* LiWMoO3(PO4)2 [Cm, monoclinic]: r2SCAN+U mass density 4.41 g/cm³, formation energy ΔE_cp relative to the most competing phases -5 meV per atom
* SmAgO2 [R-3m, rhombohedral]: r2SCAN mass density 6.80 g/cm³, formation energy ΔE_cp relative to the most competing phases 13 meV per atom
* MoCo2 [Cmcm, orthorhombic]: r2SCAN mass density 9.65 g/cm³, formation energy ΔE_cp relative to the most competing phases 177 meV per atom, cohesive energy E_c 4.85 eV per atom, electronic density of states at the Fermi level N(E_F) 0.55 per eV per atom
* In3MoO7 [P21, monoclinic]: r2SCAN+U mass density 6.87 g/cm³, formation energy ΔE_cp relative to the most competing phases 81 meV per atom
* Lu16TaV15O64 [I-4m2, tetragonal]: r2SCAN mass density 6.43 g/cm³, formation energy ΔE_cp relative to the most competing phases 11 meV per atom, cohesive energy E_c 6.68 eV per atom
* Y8BiSc18N27 [P-3m1, trigonal]: r2SCANh mass density 5.20 g/cm³, formation energy ΔE_cp relative to the most competing phases 96 meV per atom
* EuInN [P4/nmm, tetragonal]: r2SCAN mass density 8.09 g/cm³, formation energy ΔE_cp relative to the most competing phases -48 meV per atom, cohesive energy E_c 3.91 eV per atom, electronic density of states at the Fermi level N(E_F) 0.78 per eV per atom
* TmBiTe3 [P21/m, monoclinic]: r2SCAN+D4 mass density 7.22 g/cm³, formation energy ΔE_cp relative to the most competing phases 28 meV per atom
* CaCuZnGe2 [I-4m2, tetragonal]: r2SCAN mass density 5.79 g/cm³, formation energy ΔE_cp relative to the most competing phases -14 meV per atom, cohesive energy E_c 3.46 eV per atom, electronic density of states at the Fermi level N(E_F) 0.19 per eV per atom
* Ti12Ga4BC8 [P-6m2], no spin: r2SCAN mass density 5.27 g/cm³, cohesive energy E_c 6.22 eV per atom, electronic density of states at the Fermi level N(E_F) 0.284 per eV per atom
* orthorhombic MgSiN2 [Pna21, orthorhombic]: r2SCAN mass density 3.16 g/cm³, formation energy ΔE_cp relative to the most competing phases -216 meV per atom, cohesive energy E_c 5.36 eV per atom; vs expt.: density 3.12 g/cm³ (X-ray density, X-ray powder diffraction)
* Ti2InN [P63/mmc]: r2SCAN+rVV10 mass density 6.58 g/cm³, formation energy ΔE_cp relative to the most competing phases -54 meV per atom, cohesive energy E_c 5.58 eV per atom, electronic density of states at the Fermi level N(E_F) 0.53 per eV per atom; vs expt.: density 6.54 g/cm³ (theoretical density from lattice parameters)